Simulation summary

* triply charged cation [Ir(C2H7NO)(H2O)4]³⁺ in water, octahedral, singlet, ligand bound by 1 alcohol OH and 1 amine N, protonated at coordinated alcohol O; ligand, in any protonation state: ethanolamine: ωB97M-V/SMD//B3LYP-D4 with no outer waters Ir charge in Knizia's intrinsic atomic orbital scheme 1.33 e, intrinsic atomic orbital charge on the ethanolamine ligand 0.67 e, ⟨q_IAO⟩ of the H₂O ligands 0.25 e, IAO partial charge of the most positively charged hydrogen atom 0.458 e